| Crystal | Space group | Case | Functional | Step in an electron's potential energy across the fault (going towards the cation face) [eV] |
|---|---|---|---|---|
| GaP | F$\bar{4}$3m, no. 216 | (111) coherent twin boundary, rotation-type twin, compressed by 3% perpendicular to the fault plane, constant-stress enthalpy including the work term | PBEsol on r²SCAN geometries | -0.008 |
| InP | P63mc | I2 stacking fault on (0001) | LDA on r²SCAN geometries | -0.018 |
| ZnS | F$\bar{4}$3m, no. 216 | (111) ESF | HSE06 on r²SCAN geometries | 0.029 |
| InAs | F-43m | intrinsic stacking fault on (111), under 3% compressive strain along the plane's normal, counting the work against that constant stress | LDA on r²SCAN geometries | 0.020 |
| CdTe | F$\bar{4}$3m, no. 216 | intrinsic SF on (111), ε$_{zz}$ = −3% (z ∥ plane normal), enthalpy at the corresponding fixed σ$_{zz}$ | LDA on r²SCAN geometries | 0.006 |
| AlN | P6$_{3}$mc, no. 186 | I$_{2}$ stacking fault on (0001), ε$_{zz}$ = −3% (z ∥ plane normal), enthalpy at the corresponding fixed σ$_{zz}$ | PBEsol on r²SCAN geometries | -0.766 |
| SiC | P63mc | single Shockley stacking fault (4,2) on (0001), 6H polytype, Zhdanov numbers counted towards the Si face, under 3% compressive strain along the plane's normal, counting the work against that constant stress | LDA on r²SCAN geometries | 0.001 |
| AlAs | F$\bar{4}$3m, no. 216 | (111) coherent twin boundary, rotation twin, stretched equally by 2% along both in-plane directions | HSE06 on r²SCAN geometries | 0.035 |
| InN | P63mc | I1 stacking fault on (0001), under 2% compressive biaxial strain in the plane | PBEsol on r²SCAN geometries | -0.058 |
| GaN | P6$_{3}$mc, no. 186 | intrinsic I$_{1}$ fault on the (0001) plane, 2% biaxial compressive strain in the plane | HSE06 on r²SCAN geometries | -0.072 |